Simulation summary

compound, symmetry, case, theory, result
LiMgF₃, "Cmcm, #63", -, PET-MAD-S 1.6 (machine-learned potential), maximum zone-centre phonon frequency ω_max of the modelled cell 539.6 1/cm
AlInCO, "P3m1, #156", "(112̄0) facet, 8.7 Å slab", PBEsol, E_vac − E_VBM 4.85 eV